Relaxed structures from a DFT study of OH adsorbed on α-cristobalite SiO2(101) with 4.9 NH2 per nm²

They can include metastable forms and reference structures, such as a clean host or a free molecule. Learned potentials proposed many of the starting structures, and made any amorphous part.

A slab (H25N8O57Si32, net moment 1 μB), relaxed in r2SCAN+rVV10 with the first 40 atoms held:
122
Lattice="12.8567 0 0 -2.0524 12.6918 0 0 0 26" pbc="T T F"
H 7.08 2.814 5
H 3.353 5.987 5
H -0.375 9.16 5
H 8.755 12.333 5
H 1.73 0.184 5.474
H 10.859 3.357 5.474
H 7.132 6.53 5.474
H 3.405 9.703 5.474
O 5.86 1.102 6.332
O 2.133 4.275 6.332
O 11.262 7.448 6.332
O 7.535 10.621 6.332
Si 6.589 2.542 6.355
Si 2.862 5.715 6.355
Si -0.866 8.888 6.355
Si 8.264 12.061 6.355
Si 2.254 0.294 6.843
O 9.267 0.518 6.773
Si 11.383 3.467 6.843
O 5.539 3.691 6.773
Si 7.656 6.64 6.843
O 1.812 6.864 6.773
Si 3.929 9.813 6.843
O 10.941 10.037 6.773
O 0 2.816 6.898
O 9.129 5.989 6.898
O 5.402 9.162 6.898
O 1.675 12.335 6.898
Si 5.232 0.017 7.345
O 2.383 1.84 7.29
Si 1.505 3.19 7.345
O 11.512 5.013 7.29
Si 10.634 6.363 7.345
O 7.785 8.186 7.29
Si 6.907 9.536 7.345
O 4.058 11.358 7.29
O 7.806 2.577 7.414
O 4.078 5.75 7.414
O 0.351 8.923 7.414
O 9.48 12.096 7.414
Si 9.104 1.716 7.848
Si 5.377 4.891 7.848
Si 1.642 8.066 7.846
Si 10.78 11.239 7.842
O 10.405 2.675 7.867
O 6.68 5.846 7.869
O 2.956 9.009 7.869
O -0.775 12.196 7.861
O 5.269 0.638 8.831
O 1.56 3.829 8.822
O 10.633 6.991 8.842
O 6.995 10.156 8.835
O 8.898 1.121 9.335
O 5.189 4.305 9.347
O 1.374 7.502 9.337
O 10.582 10.642 9.315
Si 4.666 0.372 10.3
O 0.17 2.152 10.288
Si 0.958 3.56 10.288
O 5.643 8.493 10.298
Si 6.412 9.929 10.32
O 1.829 11.651 10.312
O 9.314 5.373 10.411
Si 10.117 6.788 10.358
O 5.338 11.103 10.617
O 3.645 1.569 10.658
O -0.068 4.749 10.65
Si 9.479 1.276 10.835
O 3.471 7.026 10.809
Si 1.985 7.657 10.821
Si -1.745 10.82 10.83
Si 5.734 4.463 10.858
O 9.165 7.976 10.852
O 10.956 0.648 10.954
O 7.229 3.887 11.023
O -0.269 10.156 10.97
O -1.556 12.388 11.221
Si 12.484 1.049 11.343
O 9.583 2.837 11.252
O 5.777 6.027 11.3
Si 4.952 7.431 11.286
O 2.099 9.193 11.302
O 5.864 0.383 11.386
O 2.152 3.576 11.376
Si 8.773 4.223 11.402
O 11.349 6.753 11.403
Si 1.243 10.573 11.374
O 7.538 9.986 11.469
Si 3.447 2.702 11.802
Si -0.223 5.868 11.812
O 10.072 10.136 11.812
Si 5.132 12.218 11.778
O 8.482 0.501 11.853
O 4.76 3.657 11.867
O 1.091 6.816 11.876
Si 8.784 9.067 12.051
H 7.247 6.844 12.233
N 7.556 7.68 12.723
N -0.157 1.7 12.91
N 5.024 8.111 12.858
N 1.46 11.242 12.933
H -0.323 2.694 13.043
N 9.034 4.768 13.005
H 5.006 9.123 12.98
H 1.275 12.235 13.049
H 9.007 5.755 13.215
N 3.193 1.981 13.325
N -0.442 5.12 13.33
N 4.882 11.46 13.288
H 2.218 1.874 13.585
H 11.451 4.953 13.594
H 3.916 11.427 13.595
H 12.322 1.182 13.69
H 4.622 7.637 13.652
H 7.406 7.604 13.722
O 9.114 9.063 13.705
H 1.081 10.732 13.718
H 8.684 4.225 13.779
H 9.879 9.622 13.86
H 5.511 11.66 14.049
H 3.759 2.267 14.107
H 0.098 5.449 14.114

A slab (H25N8O57Si32, net moment 1 μB), relaxed in r2SCAN+rVV10 with the first 40 atoms held:
122
Lattice="12.8567 0 0 -2.0524 12.6918 0 0 0 26" pbc="T T F"
H 7.08 2.814 5
H 3.353 5.987 5
H -0.375 9.16 5
H 8.755 12.333 5
H 1.73 0.184 5.474
H 10.859 3.357 5.474
H 7.132 6.53 5.474
H 3.405 9.703 5.474
O 5.86 1.102 6.332
O 2.133 4.275 6.332
O 11.262 7.448 6.332
O 7.535 10.621 6.332
Si 6.589 2.542 6.355
Si 2.862 5.715 6.355
Si -0.866 8.888 6.355
Si 8.264 12.061 6.355
Si 2.254 0.294 6.843
O 9.267 0.518 6.773
Si 11.383 3.467 6.843
O 5.539 3.691 6.773
Si 7.656 6.64 6.843
O 1.812 6.864 6.773
Si 3.929 9.813 6.843
O 10.941 10.037 6.773
O 0 2.816 6.898
O 9.129 5.989 6.898
O 5.402 9.162 6.898
O 1.675 12.335 6.898
Si 5.232 0.017 7.345
O 2.383 1.84 7.29
Si 1.505 3.19 7.345
O 11.512 5.013 7.29
Si 10.634 6.363 7.345
O 7.785 8.186 7.29
Si 6.907 9.536 7.345
O 4.058 11.358 7.29
O 7.806 2.577 7.414
O 4.078 5.75 7.414
O 0.351 8.923 7.414
O 9.48 12.096 7.414
Si 9.105 1.721 7.846
Si 10.779 11.239 7.848
O 10.408 2.675 7.865
Si 5.375 4.89 7.851
O 6.679 5.846 7.864
Si 1.647 8.063 7.85
O 2.954 9.016 7.866
O -0.773 12.192 7.865
O 5.276 0.657 8.822
O 1.548 3.835 8.819
O 10.664 7.009 8.823
O 6.925 10.145 8.843
O 8.912 1.144 9.342
O 5.182 4.3 9.343
O 1.427 7.484 9.342
O 10.579 10.675 9.348
Si 4.688 0.432 10.303
O 0.166 2.194 10.32
Si 0.951 3.607 10.294
O 9.271 5.378 10.328
Si 10.073 6.78 10.301
Si 6.349 9.929 10.332
O 1.875 11.699 10.341
O 5.592 8.51 10.423
O 3.654 1.623 10.647
O -0.073 4.807 10.637
O 9.06 7.986 10.667
O 5.333 11.134 10.69
Si 9.498 1.346 10.836
Si 5.754 4.486 10.846
Si 2.011 7.653 10.841
Si -1.679 10.865 10.839
O 3.473 6.973 10.93
O -0.213 10.209 10.947
O 10.961 0.681 10.967
O 7.227 3.836 10.976
O 9.625 2.904 11.243
O 5.868 6.045 11.249
O 2.141 9.207 11.258
O -1.568 12.418 11.269
O 5.9 0.48 11.374
Si 12.48 1.095 11.376
O 2.15 3.625 11.376
Si 8.744 4.258 11.37
O 11.269 6.789 11.384
Si 4.965 7.389 11.41
O 7.558 9.975 11.413
Si 1.309 10.591 11.377
Si 3.454 2.755 11.796
Si -0.278 5.924 11.798
Si 8.889 9.135 11.797
Si 5.155 12.309 11.792
O 8.49 0.602 11.86
O 4.761 3.712 11.868
O 1.022 6.889 11.874
O 10.184 10.096 11.866
N -0.167 1.742 12.94
N 8.968 4.881 12.945
N 1.517 11.214 12.945
N 4.906 7.98 12.993
H -0.352 2.733 13.073
H 8.789 5.868 13.093
H 1.366 12.206 13.105
N 3.207 2.018 13.314
N -0.526 5.176 13.309
N 8.726 8.426 13.349
N 5.032 11.592 13.341
H 5.596 8.59 13.417
H 4.217 10.998 13.458
H 2.232 1.887 13.565
H 11.359 5.062 13.575
H 12.335 1.215 13.726
H 8.609 4.348 13.724
H 4.432 7.438 13.698
H 7.818 8.156 13.702
H 1.21 10.674 13.739
H 6.63 10.409 13.817
H 3.746 2.343 14.101
H 0.042 5.455 14.092
H 9.301 8.769 14.104
H 5.082 12.228 14.127
O 6.905 9.749 14.492

A slab (H25N8O57Si32, net moment 1 μB), relaxed in r2SCAN+rVV10 with the first 40 atoms held:
122
Lattice="12.8567 0 0 -2.0524 12.6918 0 0 0 26" pbc="T T F"
H 7.08 2.814 5
H 3.353 5.987 5
H -0.375 9.16 5
H 8.755 12.333 5
H 1.73 0.184 5.474
H 10.859 3.357 5.474
H 7.132 6.53 5.474
H 3.405 9.703 5.474
O 5.86 1.102 6.332
O 2.133 4.275 6.332
O 11.262 7.448 6.332
O 7.535 10.621 6.332
Si 6.589 2.542 6.355
Si 2.862 5.715 6.355
Si -0.866 8.888 6.355
Si 8.264 12.061 6.355
Si 2.254 0.294 6.843
O 9.267 0.518 6.773
Si 11.383 3.467 6.843
O 5.539 3.691 6.773
Si 7.656 6.64 6.843
O 1.812 6.864 6.773
Si 3.929 9.813 6.843
O 10.941 10.037 6.773
O 0 2.816 6.898
O 9.129 5.989 6.898
O 5.402 9.162 6.898
O 1.675 12.335 6.898
Si 5.232 0.017 7.345
O 2.383 1.84 7.29
Si 1.505 3.19 7.345
O 11.512 5.013 7.29
Si 10.634 6.363 7.345
O 7.785 8.186 7.29
Si 6.907 9.536 7.345
O 4.058 11.358 7.29
O 7.806 2.577 7.414
O 4.078 5.75 7.414
O 0.351 8.923 7.414
O 9.48 12.096 7.414
Si 9.097 1.718 7.84
Si 5.38 4.894 7.842
O 10.406 2.669 7.867
O 6.682 5.848 7.865
Si 1.649 8.065 7.852
O 2.954 9.018 7.865
Si 10.777 11.241 7.863
O -0.772 12.191 7.865
O 5.275 0.665 8.821
O 10.689 7.003 8.823
O 6.964 10.181 8.818
O 1.531 3.738 8.867
O 8.804 1.143 9.316
O 5.193 4.322 9.339
O 1.454 7.494 9.354
O 10.594 10.705 9.381
Si 4.731 0.419 10.312
O 9.428 5.253 10.303
Si 10.117 6.717 10.298
O 5.586 8.495 10.273
Si 6.369 9.909 10.285
O 1.894 11.698 10.343
Si 0.98 3.558 10.372
O 0.131 2.201 10.548
O 11.002 0.632 10.63
O 3.703 1.6 10.712
O 0.004 4.809 10.68
O 9.02 7.842 10.662
O 5.328 11.081 10.657
Si 9.519 1.229 10.757
Si 5.814 4.513 10.817
O 7.283 3.857 10.913
Si 2.04 7.676 10.852
Si -1.74 10.83 10.911
O 3.512 7.02 10.963
O -0.228 10.266 11.013
O 9.618 2.777 11.278
Si 8.811 4.183 11.345
O 5.914 6.064 11.257
O 2.139 9.231 11.276
O 5.955 0.438 11.366
O 2.218 3.595 11.429
O 11.313 6.784 11.383
Si 5.038 7.423 11.35
O 7.568 9.896 11.366
Si 1.308 10.617 11.391
Si 12.352 1.054 11.52
O -1.746 12.334 11.507
O 8.592 0.433 11.828
Si 3.557 2.766 11.828
Si -0.227 5.937 11.816
Si 8.848 8.995 11.796
Si 5.188 12.234 11.79
O 4.84 3.749 11.851
O 1.061 6.916 11.896
O 10.179 9.91 11.861
H 10.993 2.293 12.821
O 11.46 1.449 12.922
N 9.032 4.814 12.922
N 5.25 8.089 12.91
H 5.082 9.085 13.03
N 1.561 11.255 12.959
N 0.759 1.699 13.057
H 8.879 5.812 13.053
H 1.488 12.259 13.079
H 0.707 2.691 13.3
N -0.447 5.198 13.344
N 8.588 8.265 13.318
N 4.939 11.529 13.323
N 3.576 2.114 13.405
H 7.605 8.144 13.547
H 11.439 5.02 13.581
H 3.971 11.428 13.604
H 8.605 4.309 13.686
H 4.86 7.583 13.692
H 1.148 10.778 13.747
H 2.749 1.751 13.844
H 0.684 1.163 13.921
H 4.199 2.543 14.07
H 0.03 5.617 14.128
H 9.093 8.639 14.106
H 5.523 11.82 14.091

A slab (H25N8O57Si32, net moment 1 μB), relaxed in r2SCAN+rVV10 with the first 40 atoms held:
122
Lattice="12.8567 0 0 -2.0524 12.6918 0 0 0 26" pbc="T T F"
H 7.08 2.814 5
H 3.353 5.987 5
H -0.375 9.16 5
H 8.755 12.333 5
H 1.73 0.184 5.474
H 10.859 3.357 5.474
H 7.132 6.53 5.474
H 3.405 9.703 5.474
O 5.86 1.102 6.332
O 2.133 4.275 6.332
O 11.262 7.448 6.332
O 7.535 10.621 6.332
Si 6.589 2.542 6.355
Si 2.862 5.715 6.355
Si -0.866 8.888 6.355
Si 8.264 12.061 6.355
Si 2.254 0.294 6.843
O 9.267 0.518 6.773
Si 11.383 3.467 6.843
O 5.539 3.691 6.773
Si 7.656 6.64 6.843
O 1.812 6.864 6.773
Si 3.929 9.813 6.843
O 10.941 10.037 6.773
O 0 2.816 6.898
O 9.129 5.989 6.898
O 5.402 9.162 6.898
O 1.675 12.335 6.898
Si 5.232 0.017 7.345
O 2.383 1.84 7.29
Si 1.505 3.19 7.345
O 11.512 5.013 7.29
Si 10.634 6.363 7.345
O 7.785 8.186 7.29
Si 6.907 9.536 7.345
O 4.058 11.358 7.29
O 7.806 2.577 7.414
O 4.078 5.75 7.414
O 0.351 8.923 7.414
O 9.48 12.096 7.414
Si 9.105 1.721 7.848
Si 5.376 4.892 7.85
O 10.409 2.673 7.866
O 6.681 5.845 7.866
Si 1.649 8.065 7.851
O 2.955 9.017 7.864
Si 10.777 11.238 7.851
O -0.774 12.191 7.866
O 5.26 0.666 8.821
O 1.547 3.815 8.829
O 10.682 6.995 8.825
O 6.923 10.166 8.833
O 8.905 1.156 9.348
O 5.177 4.313 9.346
O 1.446 7.488 9.345
O 10.559 10.674 9.349
Si 4.67 0.367 10.29
O 0.2 2.14 10.34
Si 0.967 3.565 10.308
O 9.345 5.295 10.309
Si 10.102 6.727 10.301
O 5.636 8.429 10.322
Si 6.376 9.866 10.317
O 1.901 11.612 10.259
O 3.626 1.524 10.707
O -0.06 4.755 10.668
O 9.058 7.9 10.668
Si 5.762 4.438 10.847
Si 2.042 7.64 10.843
Si -1.699 10.816 10.846
O 5.314 11.005 10.754
Si 9.485 1.301 10.85
O 7.248 3.815 10.946
O 3.513 6.985 10.929
O -0.215 10.197 10.903
O 10.959 0.66 10.958
O 5.896 0.413 11.35
O 9.588 2.84 11.345
O 5.852 5.974 11.342
O 2.176 9.193 11.278
Si 1.299 10.554 11.347
O -1.598 12.359 11.325
Si 12.476 1.056 11.393
O 2.179 3.594 11.378
Si 8.759 4.233 11.379
O 11.299 6.756 11.383
Si 5.025 7.366 11.381
O 7.589 9.916 11.378
O 8.483 0.495 11.838
Si 3.45 2.698 11.825
O 4.815 3.586 11.848
Si -0.249 5.897 11.81
Si 8.886 9.045 11.809
Si 5.127 12.224 11.791
O 1.061 6.85 11.86
O 10.199 9.992 11.859
N 8.936 4.928 12.926
N 5.207 8.035 12.942
N 1.354 11.139 12.942
N -0.19 1.715 12.954
H 8.771 5.927 13.03
H -0.367 2.708 13.082
H 4.942 9.003 13.078
H 0.895 12.022 13.127
H 6.225 2.418 13.317
N -0.497 5.178 13.334
N 8.635 8.326 13.334
O 4.862 11.584 13.268
N 3.153 2.154 13.397
H 2.255 11.117 13.401
H 2.204 1.888 13.627
H 11.393 5.114 13.63
H 7.665 8.262 13.62
H 12.315 1.194 13.744
H 8.582 4.441 13.736
H 4.884 7.485 13.726
N 6.706 1.739 13.921
H 7.692 2.015 13.863
H 4.692 12.282 13.918
H 3.847 1.688 13.957
H 0.11 5.428 14.098
H 9.226 8.605 14.101

A slab (H25N8O57Si32, net moment 1 μB), relaxed in r2SCAN+rVV10 with the first 40 atoms held:
122
Lattice="12.8567 0 0 -2.0524 12.6918 0 0 0 26" pbc="T T F"
H 7.08 2.814 5
H 3.353 5.987 5
H -0.375 9.16 5
H 8.755 12.333 5
H 1.73 0.184 5.474
H 10.859 3.357 5.474
H 7.132 6.53 5.474
H 3.405 9.703 5.474
O 5.86 1.102 6.332
O 2.133 4.275 6.332
O 11.262 7.448 6.332
O 7.535 10.621 6.332
Si 6.589 2.542 6.355
Si 2.862 5.715 6.355
Si -0.866 8.888 6.355
Si 8.264 12.061 6.355
Si 2.254 0.294 6.843
O 9.267 0.518 6.773
Si 11.383 3.467 6.843
O 5.539 3.691 6.773
Si 7.656 6.64 6.843
O 1.812 6.864 6.773
Si 3.929 9.813 6.843
O 10.941 10.037 6.773
O 0 2.816 6.898
O 9.129 5.989 6.898
O 5.402 9.162 6.898
O 1.675 12.335 6.898
Si 5.232 0.017 7.345
O 2.383 1.84 7.29
Si 1.505 3.19 7.345
O 11.512 5.013 7.29
Si 10.634 6.363 7.345
O 7.785 8.186 7.29
Si 6.907 9.536 7.345
O 4.058 11.358 7.29
O 7.806 2.577 7.414
O 4.078 5.75 7.414
O 0.351 8.923 7.414
O 9.48 12.096 7.414
Si 1.646 8.064 7.843
Si 10.781 11.24 7.848
Si 9.104 1.719 7.853
O 10.408 2.673 7.866
Si 5.375 4.893 7.853
O 6.681 5.845 7.865
O 2.954 9.015 7.866
O -0.774 12.195 7.864
O 5.262 0.645 8.828
O 1.537 3.831 8.823
O 10.672 6.993 8.83
O 6.957 10.153 8.837
O 1.406 7.47 9.324
O 10.596 10.665 9.344
O 8.905 1.154 9.354
O 5.166 4.345 9.359
Si 4.67 0.412 10.308
O 0.176 2.169 10.324
Si 0.951 3.589 10.302
O 9.32 5.32 10.329
Si 10.093 6.74 10.309
O 5.556 8.488 10.303
Si 6.337 9.906 10.302
O 1.826 11.695 10.345
O 5.312 11.102 10.646
O 3.657 1.617 10.657
O -0.079 4.777 10.669
O 9.066 7.927 10.687
Si 2.01 7.642 10.809
Si -1.691 10.839 10.848
Si 9.477 1.306 10.861
Si 5.742 4.494 10.864
O 3.48 6.98 10.875
O 10.956 0.673 10.972
O 7.219 3.855 10.951
O -0.223 10.189 10.992
O 2.163 9.196 11.22
O 9.572 2.854 11.326
O 5.851 6.045 11.338
Si 4.967 7.402 11.349
O -1.583 12.392 11.289
O 5.887 0.432 11.372
Si 12.477 1.076 11.381
O 2.155 3.616 11.376
Si 8.736 4.238 11.383
O 11.284 6.773 11.399
O 7.511 9.908 11.421
Si 1.311 10.566 11.388
Si 3.453 2.745 11.809
Si -0.26 5.914 11.816
Si 8.853 9.084 11.8
O 10.142 10.065 11.834
Si 5.127 12.241 11.792
O 8.494 0.497 11.865
O 4.764 3.7 11.879
O 1.044 6.876 11.856
N -0.168 1.73 12.943
N 8.916 4.905 12.948
N 4.943 8.055 12.943
H 5.054 9.064 13.033
N 1.596 11.12 12.968
H -0.344 2.722 13.079
H 8.592 5.86 13.074
H 1.298 12.05 13.238
N 3.202 2.02 13.329
N -0.479 5.208 13.35
N 8.604 8.375 13.342
N 4.895 11.487 13.308
H 3.915 11.325 13.527
H 2.228 1.895 13.582
H 11.414 5.106 13.647
H 5.556 7.595 13.602
H 12.35 1.205 13.735
H 8.611 4.341 13.728
H 3.15 8.066 13.73
H 1.507 10.447 13.718
H 9.441 8.165 13.87
H 7.952 8.863 13.941
H 3.745 2.342 14.114
H 0.111 5.524 14.104
H 5.371 11.885 14.103
O 2.304 8.19 14.236
